Within HISS, Al on Si's site with added H near the interface of nitrided SiO2 on 4H-SiC(11-20) (2.1 Å on the 4H-SiC side of interface 1) (remark: one site in one model; shallow levels aren't counted; its depth differs with its charge) is found to have a stable charge state across the 4H-SiC band gap of 0.00 e.